Calculated properties

| crystal | symmetry | functional | remark | total magnetic moment per atom [μB per atom] |
|---|---|---|---|---|
| Sr5Al3F19 | I4/m | r2SCAN | - | 0.00 |
| Pd16S7 | I-43m | r2SCAN | - | 0.00 |
| Hf2ReCu | Fm-3m | r2SCAN | - | 0.00 |
| UPt2Zn4 | P42/mnm | r2SCAN | - | 0.00 |
| Ba24MnSi7O40 | I-4m2 | r2SCAN0 | the magnetic order is undecided | 0.04 |
| BiNbO4 (bismuth orthoniobate) | Cmc2_1 | r2SCAN | - | 0.00 |
| ZrNbCF | R3m | r2SCAN | - | 0.00 |
| Cs6PdSn2 | R-3m | r2SCAN | - | 0.00 |
| Li10Zn4O9 | P42/nmc | PBE0 | - | 0.00 |
| AgCd3(H2PO3)8·4H2O | P1 | r2SCAN+rVV10 | the magnetic order is undecided | 0.02 |
| K2ZnSiO4 | Pca2_1 | r2SCAN | - | 0.00 |
| BaTiO3 | Amm2 | r2SCAN+rVV10 | - | 0.00 |
| NaIrGe | P4/nmm | r2SCAN | - | 0.00 |
| AcAgBi2 | P4/nmm | r2SCAN+rVV10 | - | 0.00 |
| AgPb16Zr12Ti3O48 | P1 | r2SCAN | the magnetic order is undecided | 0.01 |
| CuNi3O6 | Cmmm | r2SCAN | - | 0.10 |
| ordered Hf0.5Zr0.5C | P4/mmm | PBEsol | - | 0.00 |
| CdInPS | R3m | r2SCAN | - | 0.00 |
| TaBe12 | I4/mmm | r2SCAN | - | 0.00 |
| Ni3RuGe4 | Pm | r2SCAN | - | 0.00 |
| LiMgPdSb | F-43m | PBEsol | - | 0.00 |
| WC-type zirconium monosulfide | P-6m2 | r2SCAN+rVV10 | - | 0.00 |
| Hf3CN2 | P-3m1 | r2SCAN | - | 0.00 |
| Sc5Sb3S | P6_3/mcm | r2SCAN | - | 0.00 |
| AgHg2BS4 | I-42m | r2SCAN | - | 0.00 |
| Zr3WN6 | Iba2 | r2SCAN | - | 0.00 |
| WSiO5 | Pnma | r2SCAN | - | 0.00 |
| PtGe15Te8Se8 | P1 | r2SCAN | - | 0.00 |
| TiGaAl2 | I4/mmm | r2SCAN | - | 0.00 |
| Zn4Se3S | P-43m | r2SCAN | - | 0.00 |
| Na8Si7O18 | R-3m | r2SCAN+rVV10 | - | 0.00 |
| SnNbTe6 | C2/m | r2SCAN+rVV10 | - | 0.00 |